Simulation summary

* interstitial F at the coincidence interface of Si-terminated CoSi2(111) with bcc Ta(110), most stable site, one solute atom per 1.22 nm², matched at 5:8 surface cells, rotated by 24.7°, Ta strained by 0.5% and -1.5%: r2SCAN meta-GGA (remark: an idealized interface, with no sites tried inside the Ta) minimum F-Ta distance from the solute 2.05 Å, minimum F-Si distance from the solute 2.82 Å, Bader charge of the F solute -0.86 e, Voronoi volume VV of solute F 12.5 Å^3